crystal & symmetry & case & functional & remark & result \\
\hline
tetragonal PbTiO3 & P4mm & -1% biaxial strain in the (110) plane & PET-OMat-S (machine-learned potential) & doubtful: it relaxed to a cell whose proportions differ from the given one's by over 8% & ΔE vs. the undeformed cell 1.383 meV/atom; average in-plane stress (σ_xx + σ_yy)/2 (tensile > 0) -1.615 GPa \\
BaSrMo2O6 & P4/mmm & -2.4% biaxial strain in the (001) plane & DFT (PBE) & doubtful & ΔE vs. the undeformed cell 20.46 meV/atom \\
tetragonal BaO3Ti & - & under biaxial strain of -1% in the (001) plane & DFT (PBEsol) & - & ΔE vs. the undeformed cell 2.546 meV/atom; average in-plane stress (σ_xx + σ_yy)/2 (tensile > 0) -3.108 GPa \\
CrO3 & No. 40 & +3% axial strain along [100] at fixed cross-section & r2SCAN+D3(BJ) & - & ΔE vs. the undeformed cell 3.527 meV/atom; uniaxial tensile stress (negative in compression) 3.037 GPa \\
O3SrTi & No. 74 & -1.5% axial strain along [100] at fixed cross-section & rigid-ion Morse (force field) & doubtful & ΔE vs. the undeformed cell 2.789 meV/atom; uniaxial tensile stress (negative in compression) -5.011 GPa \\
R8 Ge & No. 148 & under biaxial strain of +1% in the (0001) plane & Tersoff (force field) & - & ΔE vs. the undeformed cell 20.38 meV/atom; average in-plane stress (σ_xx + σ_yy)/2 (tensile > 0) 4.285 GPa \\
2H-SiC & P63mc & +2.4% uniaxial strain along [1-100], other dimensions held & GFN1-xTB (tight binding) & - & ΔE vs. the undeformed cell 7.816 meV/atom; uniaxial tensile stress (negative in compression) 9.084 GPa \\
rhombohedral Bi & - & [0001], [11-20] shear strain component = +1.5% & PET-OMat-S (machine-learned potential) & - & ΔE vs. the undeformed cell 0.245 meV/atom; τ 0.126 GPa \\
Co6Fe5NiPt2 & No. 99 & +3% axial strain along [110] at fixed cross-section & PET-OMat-S (machine-learned potential) & - & ΔE vs. the undeformed cell 9.928 meV/atom; uniaxial tensile stress (negative in compression) 8.568 GPa \\
AgAu2Sn & No. 38 & +4.5% uniaxial deformation along [001] & DFT (PBEsol) & doubtful & ΔE vs. the undeformed cell 2.518 meV/atom \\
C2SiTi & No. 156 & +4.5% uniaxial deformation along [1-100] & PET-OMAD-S (machine-learned potential) & - & ΔE vs. the undeformed cell 18.39 meV/atom; uniaxial tensile stress (negative in compression) 11.23 GPa \\
Ge3Si & No. 156 & -4.5% biaxial strain in (0001), no Poisson relaxation & DFT (PBE) & - & ΔE vs. the undeformed cell 58.82 meV/atom; average in-plane stress (σ_xx + σ_yy)/2 (tensile > 0) -10.04 GPa \\
Co3O8Zn2 & No. 186 & under biaxial strain of +1% in the (0001) plane & SevenNet-0+D3(BJ) (machine-learned potential) & - & ΔE vs. the undeformed cell 1.200 meV/atom; average in-plane stress (σ_xx + σ_yy)/2 (tensile > 0) 1.892 GPa \\
Pt4GeSi3 & Cm & +6.75% shear strain between [100] and [001] & PET-OMat-S (machine-learned potential) & - & ΔE vs. the undeformed cell 19.75 meV/atom; τ 5.841 GPa \\
S2SeZn3 & No. 156 & under biaxial strain of +3.6% in the (0001) plane & MACE-MPA-0 (machine-learned potential) & - & ΔE vs. the undeformed cell 21.41 meV/atom; average in-plane stress (σ_xx + σ_yy)/2 (tensile > 0) 4.200 GPa \\
NbP & I41md & -0.8% biaxial strain in the (001) plane & DFT (PBE) & - & ΔE vs. the undeformed cell 2.345 meV/atom; average in-plane stress (σ_xx + σ_yy)/2 (tensile > 0) -2.962 GPa \\
Ge2Si & C2/m & -0.5% biaxial strain in the (001) plane & DFT (PBEsol) & - & ΔE vs. the undeformed cell 0.572 meV/atom; average in-plane stress (σ_xx + σ_yy)/2 (tensile > 0) -0.809 GPa \\
MoSe4Ta & No. 164 & under biaxial strain of +0.75% in the (0001) plane & PBE+D3(BJ) & - & ΔE vs. the undeformed cell 1.372 meV/atom; average in-plane stress (σ_xx + σ_yy)/2 (tensile > 0) 1.555 GPa \\
K2Li3GaO4 & P21/c & -0.8% biaxial strain in the (001) plane & DFT (PBE) & - & ΔE vs. the undeformed cell 0.704 meV/atom; average in-plane stress (σ_xx + σ_yy)/2 (tensile > 0) -0.869 GPa \\
CuAu-ordered GaInSb2 & No. 115 & -4.5% biaxial strain in (110), no Poisson relaxation & PET-MAD-S 1.6 (machine-learned potential) & - & ΔE vs. the undeformed cell 44.59 meV/atom; average in-plane stress (σ_xx + σ_yy)/2 (tensile > 0) -5.506 GPa \\
Br4Cd3Cl2 & No. 2 & under biaxial strain of -2.4% in the (100) plane & rev-vdW-DF2 & - & ΔE vs. the undeformed cell 6.970 meV/atom; average in-plane stress (σ_xx + σ_yy)/2 (tensile > 0) -1.543 GPa \\
Al2InP3 & No. 25 & -3.6% biaxial strain in (010), no Poisson relaxation & MACE-MPA-0 (machine-learned potential) & - & ΔE vs. the undeformed cell 40.49 meV/atom; average in-plane stress (σ_xx + σ_yy)/2 (tensile > 0) -8.455 GPa \\
AsGa2P & No. 31 & under biaxial strain of -1% in the (001) plane & GFN1-xTB (tight binding) & - & ΔE vs. the undeformed cell 1.395 meV/atom; average in-plane stress (σ_xx + σ_yy)/2 (tensile > 0) -0.982 GPa \\
In3N7Sc3Y & No. 107 & [110], [001] shear strain component = +1.8% & DFT (PBE) & - & ΔE vs. the undeformed cell 1.625 meV/atom; τ 2.281 GPa \\